Simulation summary

beta-Tl; r2SCAN meta-GGA; colour parameter L*: 89; a*: 0.00; CIELAB yellow-blue coordinate b*: -3; CIELAB chroma C*: 3